Computed values

Pb5Zr3Ti2O15 in Cm was studied in r2SCAN meta-GGA, where its electron occupation of the 3d subshell per titanium atom equals 2.0, its Ti 3d-band center vs. VBM (occupied states) equals -3.20 eV, its electron occupation of the 2p subshell per oxygen atom equals 4.9 and its O 2p-band center vs. VBM (occupied states) equals -2.31 eV.